First-principles data

With r2SCAN, we obtain for the monoclinic ordered CdSiSb0.5P1.5(001) surface (space group C2) an IP of 4.72 eV.